First-principles data

Task: estimate the rVV10 result for Sn3SSe3Te2 [P3m1].
Answer: incompressibility 31 GPa

Q: What does PET-OMat-S (machine-learned potential) give for Ta2SiP [P4mm]?
A: The incompressibility is 164 GPa.

Task: estimate the PET-MAD-S 1.6 (machine-learned potential) result for InAlBi2 [I-42d].
Answer: incompressibility 41 GPa

Task: estimate the HSE06 hybrid DFT result for Pt2CoAl3 [P4/mmm].
Answer: incompressibility 203 GPa

Q: What does DFT (PBEsol) give for WGeSi [C2/m]?
A: The incompressibility is 212 GPa.

Task: estimate the DFT (PBEsol) result for Mg2LaAg [F-43m].
Answer: incompressibility 51 GPa

Q: What does BEEF-vdW give for NbZn2Ga [P4/mmm]?
A: The incompressibility is 121 GPa.

Task: estimate the DFT (PBEsol) result for Cs4KCuO2Se [P4/mmm].
Answer: incompressibility 22 GPa

Task: estimate the DFT (PBEsol) result for Zr2Ta2Au [I4/mmm].
Answer: incompressibility 154 GPa

Task: estimate the DFT (PBEsol) result for CuPbBi [F-43m].
Answer: incompressibility 64 GPa

Q: What does PET-OMAD-S+D3(BJ) (machine-learned potential) give for I4BrCl [P1]?
A: The incompressibility is 12 GPa.

Task: estimate the Stillinger-Weber (force field) result for CdZn3SeTeS2 [Amm2].
Answer: incompressibility 76 GPa

Q: What does rVV10 give for Hg4C4PN7 [P1]?
A: The incompressibility is 27 GPa.

Q: What does PET-OMAD-S (machine-learned potential) give for AuPd4In [P3m1]?
A: The incompressibility is 165 GPa.

Q: What does PET-OMAD-S (machine-learned potential) give for In4AlAs2P3 [Imm2]?
A: The incompressibility is 62 GPa.

Q: What does PET-OMat-S+D3(BJ) (machine-learned potential) give for Sr4Te3S [Pm-3m]?
A: The incompressibility is 38 GPa.

Task: estimate the SevenNet-l3i5 (machine-learned potential) result for RbLi2F3 [Immm].
Answer: incompressibility 42 GPa

Q: What does BEEF-vdW give for RbY2InS4 [P-6m2]?
A: The incompressibility is 42 GPa.

Q: What does optB88-vdW give for SnHgSeTe [Pmc2_1]?
A: The incompressibility is 26 GPa.

Task: estimate the HSE06 hybrid DFT result for HfIrCoAl [F-43m].
Answer: incompressibility 189 GPa

Task: estimate the PET-OMat-S (machine-learned potential) result for SrSn5Te6 [C2/m].
Answer: incompressibility 36 GPa

Q: What does GFN1-xTB (tight binding) give for TlGa4AlP6 [P3m1]?
A: The incompressibility is 62 GPa.

Q: What does SevenNet-0 (machine-learned potential) give for V3TaN [Pm-3m]?
A: The incompressibility is 315 GPa.

Q: What does r2SCAN meta-GGA give for CaNiC [P42/mmc]?
A: The incompressibility is 102 GPa.

Q: What does DFT (PBEsol) give for Ga2Al2BP5 [R3m]?
A: The incompressibility is 93 GPa.

Q: What does HSE12 give for Pt2RhAl [P4/mmm]?
A: The incompressibility is 256 GPa.

Q: What does DFT (PBEsol) give for CaPdCuGe2 [I-4m2]?
A: The incompressibility is 94 GPa.

Task: estimate the DFT (PBEsol) result for Cd3HgTe4 [P-4m2].
Answer: incompressibility 42 GPa

Task: estimate the DFT (PBEsol) result for CrFe5Pd4 [Cmmm] (remark: doubtful).
Answer: incompressibility 191 GPa

Task: estimate the DFT (PBEsol) result for MgBePb2P4 [I-4].
Answer: incompressibility 61 GPa

Task: estimate the DFT (PBEsol) result for Zr2RuPd [Fm-3m].
Answer: incompressibility 175 GPa

Task: estimate the MACE-MPA-0 (machine-learned potential) result for Rb2AuInBr4 [P2/m].
Answer: incompressibility 8 GPa